{"formula": "barium metatantalate", "sg": "P-31m", "xc": "r²SCAN", "electronic permittivity": 3.70, "lowest optical vibration at Γ [cm⁻¹]": 18, "highest vibration at Γ, with the longitudinal shift [cm⁻¹]": 774}
{"formula": "Ni3Ga3Ge2(10-14) surface", "sg": "R-3m", "case": "spin polarisation off", "xc": "r²SCAN", "work function [eV]": 4.55}
{"formula": "RbYPt4", "sg": "R-3m", "xc": "r²SCAN", "net moment [μB/atom]": 0.00}
{"formula": "In2Cr3O12", "sg": "R-3", "case": "(01-12) surface, no spin", "xc": "r²SCAN", "remark": "may be polar", "surface energy [J/m2]": 0.78}
{"formula": "HfNi3(112) surface", "sg": "I4/mmm", "case": "spin polarisation off", "xc": "r²SCAN", "work function [eV]": 4.19}
{"formula": "HfHg", "sg": "P4/nmm", "xc": "r²SCAN", "energy of formation [eV/atom]": -0.08}
{"formula": "CuCdScS3", "sg": "R3m", "xc": "HSE06", "calculated least direct gap [eV]": 2.26}
{"formula": "Hf4SbTe", "sg": "P4/nmm", "xc": "r²SCAN", "calculated band gap [eV]": 0.00}
{"formula": "Os2Al2Si", "sg": "I4mm", "xc": "r²SCAN", "shear modulus [GPa]": 160, "Young's modulus [GPa]": 393}
{"formula": "Li5Ba6Cu5MgGe4Si2S24", "sg": "P1", "case": "P_S defect", "xc": "the study of a defect (r2SCAN, along one configuration coordinate)", "defect's Huang-Rhys factor": 10.3}
{"formula": "Zn8Sc3Ti10Ta3O40", "sg": "Pm", "xc": "r²SCAN", "bulk modulus [GPa]": 180}
{"formula": "ZnIn6Al2SnN10", "sg": "P1", "case": "Va_N[0] defect, at the N-rich extreme", "xc": "r²SCAN", "defect formation energy [eV]": 0.76}
{"formula": "W2NiPt3", "sg": "Pmma", "xc": "r²SCAN", "density [g/cm³]": 19.32, "energy above competing phases [meV/atom]": 6, "cohesive energy [eV/atom]": 6.55, "states at Fermi level [per eV per atom]": 0.56}
{"formula": "Ba4AgCu3S4F4(111) surface", "sg": "P-42m", "xc": "r²SCAN", "surface energy [J/m2]": 0.50}
{"formula": "BaIrSi", "sg": "P4/nmm", "xc": "r²SCAN", "bulk modulus [GPa]": 36}
{"formula": "Lu2Al47B98", "sg": "P6/m", "xc": "r²SCAN", "density [g/cm³]": 3.53, "energy above competing phases [meV/atom]": 35, "cohesive energy [eV/atom]": 5.40, "states at Fermi level [per eV per atom]": 0.13}